First-principles data

When the (001) surface plane of clausthalite (PbSe) (15.6 Å slab) is calculated with hybrid DFT (HSE06), the IP is 4.83 eV.

We ran rev-vdW-DF2 on an ultrathin sheet of Bi2SeTe2 in R3m (3L) and found that its average nearest-neighbor distance is 3.042 Å, its thickness t measured between outermost atomic centres is 27.50 Å and its average interlayer spacing is 10.03 Å.

We ran DFT (r2SCAN) on the CoAl5 (001) surface in P2/m (6.5 Å slab) and found that its density of states N(E) averaged over approximately E_F ± 0.2 eV is 0.568 states/eV per atom.

When the TlSe-type TlInSe2 (101) surface (5.2 Å slab) is calculated with DFT-PBEsol, the IP is 4.70 eV.